Calculated properties

## GeSSe (P3m1), sheet, 2 layers
PBEsol0 results
remark: doubtful: the step to a band edge, which was taken from another method's bands, may not hold here
electron affinity χ: 5.73 eV

## Mo3WC4 (Imm2), (100) surface, 7.2 Å film
PET-MAD-S 1.6 (machine-learned potential) results
surface energy per unit area: 3.60 J m-2

## anti-K2NiF4-type Ca4P2O, (100) surface, 11.3 Å film
r2SCAN meta-GGA results
valence band maximum below the vacuum level: 2.96 eV

## Al2GaAs3 (I-4m2), (100) surface, 8.1 Å film
MACE-MPA-0 (machine-learned potential) results
surface energy per unit area: 0.62 J m-2